Task: estimate the r2SCAN ΔSCF on HSE06 geometries result for a Zn atom (bonded to 4 O at 1.90 to 2.12 Å; 3.5 Å into the amorphous InGaZnO4 from the interface) in a stack of Al<sub>2</sub>O<sub>3</sub> on InGaZnO<sub>4</sub> (both amorphous) (remark: atoms' shifts narrowly missed their lab check; one small model of the interface).
Answer: Zn 2p core-level shift with respect to the mean binding energy in the a-InGaZnO<sub>4</sub> interior -0.30 eV